DFT results

Task: estimate the HISS result for the (110) surface of Hf4ZrC2N3 in I4mm (9.1 Å film).
Answer: theoretical bandgap 0.00 eV

Task: estimate the HSE12 result for the (010) surface of In2AlAs2Sb in Cm (10.8 Å film).
Answer: theoretical bandgap 1.59 eV

Task: estimate the HSE06 result for the (11-20) surface of NiAs-type MgTe in P63/mmc (6.3 Å film).
Answer: theoretical bandgap 1.67 eV
As measured, bulk MgTe (phase not stated) has a band gap of 3.5 eV (approximate value).

Task: estimate the HSEsol result for a (10-10) film of MgCd3Zn2S6 (about 12 Å thick ({11-20} on the underlying hexagonal axes), with Te for the outermost S).
Answer: theoretical bandgap 3.05 eV